Calculated properties

According to r2SCAN with a full core hole, an O atom (of a hydroxyl; neighbours Ga at 1.95 Å (which has 5 O), Ga at 2.03 Å (6 O), In at 2.32 Å (5 O); H at 0.994 Å; 0.99 Å from the defect) at interstitial H (charge +1; as a hydroxyl; nearest metals Ga at 2.5 Å, Ga at 2.6 Å, Ga at 2.6 Å, In at 2.8 Å and In at 2.9 Å) in amorphous In-Ga oxide (In:Ga = 2:1) (1 eV broadening, energy scale calibrated to ZnO's measured peak) (remark: not checked against measurements; a learned potential made the glass) has a σ_peak (O K-edge absorption, 1st of 3 peaks) of 1.25 Mb, an oxygen K-edge photoabsorption cross section at peak 2 of 3 of 1.07 Mb and an O K-edge XANES peak cross-section (peak 3 of 3) of 1.04 Mb. At the HISS level, near-interface N_O in an a-Al2O3/a-InGaZnO4 stack (a-InGaZnO4 side of interface 2, d = 0.6 Å) (remark: one site in one model; a metastable level in HSE06; the glass itself may hold the carrier; includes a wider rearrangement of the stack; an unsure charge correction; its depth differs with its charge; the same calculation in HSE06 missed its lab check) shows a +4/+3 trap level above the valence band edge of amorphous InGaZnO4 of 2.86 eV. At the DD-PBE0 on HSE06 geometries level, Cu_i–Zr_Hf in monoclinic HfO2 (charge 0, spin 1/2, about C1 symmetry, nucleus: Hf with 7 O at 2.07 to 2.27 Å and 1 Cu at 2.72 Å, 3.39 Å from the atom with the most spin) (remark: hardly checked against measurements for such a metal; this charge is never the stable one; the isotropic part lacks core polarization) shows an isotropic hyperfine coupling constant of ¹⁷⁷Hf of -8.41 MHz and a ¹⁷⁷Hf dipolar HFC A_dip (A∥ = A_iso + 2A_dip) of 2.70 MHz. According to DFT (r2SCAN), In_Zn–Cl_Se in zinc-blende ZnSe (charge 0, atom: Se with 3 Zn at 2.43 to 2.45 Å and 1 In at 2.72 Å, 2.7 Å from the defect) has a ground-state partial charge on selenium from Bader analysis of -0.83 e and a shift in the QTAIM atomic charge of Se from its value in the defect-free crystal of -0.03 e. At the DFT (r2SCAN) level, an O atom (bonded to 3 In and 1 Zn; 3.44 Å from the defect) at interstitial H (charge -1; as a hydroxyl; nearest metals Zn at 2.5 Å, In at 2.7 Å, In at 2.8 Å, In at 3.0 Å and Zn at 3.1 Å) in amorphous In-Ga-Zn-O (In:Ga:Zn = 2:1:2) (remark: not checked against measurements; a learned potential made the glass; metals trap two of the electrons, and in HSE06 such forms are almost never as stable as charge +1; includes a lasting rearrangement of the glass; without the cell's charged background, about 0.2 eV higher per unit of positive charge; with the core hole its sign may differ) shows an initial-state O 1s core-level binding energy shift relative to the O average in the defect-free film of -0.20 eV and an initial-state O 1s core-level binding energy shift relative to the same atom in the defect-free structure of -0.43 eV. According to rev-vdW-DF2, the decomposition of surface-bound HCOOH to surface-bound HCOO and H on Mo(110) with 3.6 coadsorbed PF3 per nm² (cell cross-section 1.12 nm^2) (remark: not checked against measurements) has a reaction energy with each species adsorbed separately of -1.10 eV. At the RPBE//r2SCAN+rVV10 level, the reaction Al(CH3)3(g) → Al(CH3)2* + CH3* (dissociative adsorption; Al(CH3)2 goes to the Al rest atom and CH3 to the Al adatom) at an adatom and the nearest rest atom (bare Al and bare Al) on clean AlN(0001)-2×2 with Al adatoms (1.00 nm² cell) (remark: not checked against measurements) shows an E_ads before reaction (negative = bound) of -0.87 eV. According to HSE06 on r2SCAN+rVV10 geometries, Si-doped 2H-MoSe2 (P63/mmc) with 2.08% of Se sites substituted (6.7×10²⁰ cm⁻³) (ordered uncharged dopants in a bulk layered crystal, r2SCAN+rVV10-optimized lattice of the undoped material, spin-orbit effects ignored) (remark: not checked against measurements) has a normalised unfolded VB group velocity vs. the undoped VB, at the one-hole-per-dopant Fermi level of 0.82, a surviving spectral weight of the unfolded band (VB, at the energy for 1 hole/dopant) of 81 %, a Si share of the valence band at the Fermi level for one hole per dopant of 0.8 % and a valence-band character on the replaced host atom in the undoped crystal at the one-hole-per-dopant Fermi level of 0.5 %.